Task: estimate the r2SCAN result for the 99Ru Mössbauer parameters of RuFeCaB2 (No. 119).
Answer: δIS (Ru, rel. to Ru metal) 0.05 mm/s, ruthenium nuclear quadrupole coupling e²Qq 0.84 mm/s, EFG tensor eigenvalue Vzz for Ru 10.8 ×10²¹ V/m² and η of the EFG at Ru 0.00

Q: What does r2SCAN give for the 99Ru Mössbauer parameters of Pt2RuLa6 (No. 14)?
A: The δIS (Ru, rel. to Ru metal) is 0.46 mm/s, the ruthenium nuclear quadrupole coupling e²Qq is 0.17 mm/s, the EFG tensor eigenvalue Vzz for Ru is 2.19 ×10²¹ V/m² and the η of the EFG at Ru is 0.76.

Q: What does r2SCAN give for the 99Ru Mössbauer spectrum of RuOsTe4 (P2/m)?
A: The δIS (Ru, rel. to Ru metal) is -0.57 mm/s, the ruthenium nuclear quadrupole coupling e²Qq is -0.29 mm/s, the EFG tensor eigenvalue Vzz for Ru is -3.70 ×10²¹ V/m² and the η of the EFG at Ru is 0.82.

Task: estimate the r2SCAN result for the 99Ru Mössbauer parameters of Ru2La2Ge (No. 15).
Answer: δIS (Ru, rel. to Ru metal) -0.06 mm/s, ruthenium nuclear quadrupole coupling e²Qq -0.68 mm/s, EFG tensor eigenvalue Vzz for Ru -8.80 ×10²¹ V/m² and η of the EFG at Ru 0.91

Q: What does r2SCAN give for the 99Ru Mössbauer parameters of RuTlCsF6 (No. 44)?
A: The δIS (Ru, rel. to Ru metal) is -0.32 mm/s, the ruthenium nuclear quadrupole coupling e²Qq is 1.66 mm/s, the EFG tensor eigenvalue Vzz for Ru is 21.5 ×10²¹ V/m² and the η of the EFG at Ru is 0.09.

Q: What does r2SCAN give for the 99Ru Mössbauer parameters of Ir4RuMn (No. 47)?
A: The δIS (Ru, rel. to Ru metal) is -0.15 mm/s, the ruthenium nuclear quadrupole coupling e²Qq is 0.16 mm/s, the EFG tensor eigenvalue Vzz for Ru is 2.09 ×10²¹ V/m² and the η of the EFG at Ru is 0.58.

Task: estimate the r2SCAN result for the 99Ru Mössbauer parameters of RuFe5Ti6 (No. 71).
Answer: δIS (Ru, rel. to Ru metal) 0.19 mm/s, ruthenium nuclear quadrupole coupling e²Qq 0.05 mm/s, EFG tensor eigenvalue Vzz for Ru 0.60 ×10²¹ V/m² and η of the EFG at Ru 0.60

Q: What does r2SCAN give for the 99Ru Mössbauer parameters of RuTa11 (No. 71)?
A: The δIS (Ru, rel. to Ru metal) is -0.01 mm/s, the ruthenium nuclear quadrupole coupling e²Qq is -0.05 mm/s, the EFG tensor eigenvalue Vzz for Ru is -0.61 ×10²¹ V/m² and the η of the EFG at Ru is 0.53.

Task: estimate the r2SCAN result for the 99Ru Mössbauer spectrum of ZrRuRhAl (F-43m).
Answer: δIS (Ru, rel. to Ru metal) -0.40 mm/s and ruthenium nuclear quadrupole coupling e²Qq 0.00 mm/s

Task: estimate the r2SCAN result for the 99Ru Mössbauer parameters of RuCa2Li3O6 (No. 12).
Answer: δIS (Ru, rel. to Ru metal) 0.03 mm/s, ruthenium nuclear quadrupole coupling e²Qq 0.17 mm/s, EFG tensor eigenvalue Vzz for Ru 2.15 ×10²¹ V/m² and η of the EFG at Ru 0.48

Q: What does r2SCAN give for the 99Ru Mössbauer spectrum of Y3RuAl3Si2 (P-62m)?
A: The δIS (Ru, rel. to Ru metal) is -0.23 mm/s, the ruthenium nuclear quadrupole coupling e²Qq is 0.07 mm/s, the EFG tensor eigenvalue Vzz for Ru is 0.96 ×10²¹ V/m² and the η of the EFG at Ru is 0.00.

Task: estimate the r2SCAN result for the 99Ru Mössbauer parameters of Ir2Ru2Ni (No. 15).
Answer: δIS (Ru, rel. to Ru metal) -0.08 mm/s, ruthenium nuclear quadrupole coupling e²Qq -0.15 mm/s, EFG tensor eigenvalue Vzz for Ru -1.90 ×10²¹ V/m² and η of the EFG at Ru 0.21